Calculated properties

With MACE-MPA-0 (machine-learned potential), we obtain for RuCo2Ni2 (R-3m, no. 166) (biaxially strained by +1.6% in the (0001) plane, cell otherwise fixed) a wavenumber of the lowest-lying optical phonon at the Brillouin zone centre (negative if imaginary) of 77.04 cm^-1.

Calculations on Li5NBr2 (Immm, no. 71) ([010], [100] shear strain component = +3.38%) with LDA yield a wavenumber of the lowest-lying optical phonon at the Brillouin zone centre (negative if imaginary) of 82.90 cm^-1.